Pca2_1 Hf0.5Zr0.5O2 (100) slab in vacuum (6 cation layers), c as the polar axis, Hf layers alternating with Zr layers, each surface carrying 2 adsorbed HF per 26 Å²
functional: r²SCAN+rVV10
remark: not checked against measurements
d_1,2 (cation layers numbered from the P+ surface): 2.632 Å
d_2,3 (cation layers numbered from the P+ surface): 2.623 Å
d_3,4 (cation layers numbered from the P+ surface): 2.624 Å
d_4,5 (cation layers numbered from the P+ surface): 2.624 Å
d_5,6 (cation layers numbered from the P+ surface): 2.636 Å

isolated TiO2(112) slab of 6 cation layers cleaved from bulk anatase (I41/amd), peroxo groups on both surfaces from 1 additional O per 29 Å² on each
functional: r²SCAN+rVV10
remark: not checked against measurements
distance between cation planes 1 and 2, counting inward from the surface (average of top and bottom faces): 2.272 Å
distance between cation planes 2 and 3, counting inward from the surface (average of top and bottom faces): 2.330 Å
distance between cation planes 3 and 4, counting inward from the surface (average of top and bottom faces): 2.312 Å

a free-standing (001) film of 6 cation layers cut from monoclinic (P21/c) HfO2, 1×2 cell, bare
functional: r²SCAN+rVV10
remark: not checked against measurements
distance between cation planes 1 and 2, counting inward from the surface (average of top and bottom faces): 2.610 Å
distance between cation planes 2 and 3, counting inward from the surface (average of top and bottom faces): 2.614 Å
distance between cation planes 3 and 4, counting inward from the surface (average of top and bottom faces): 2.614 Å

a free-standing (101) film of 3 cation layers cut from tetragonal (P42/nmc) ZrO2, indexed on a 3.6 × 3.6 × 5.2 Å cell, in-plane lattice relaxed, with areas as cut, bare
functional: r²SCAN+rVV10
remark: not checked against measurements; the film left that phase as it relaxed, and what it became depends on the search
distance between cation planes 1 and 2, counting inward from the surface (average of top and bottom faces): 3.042 Å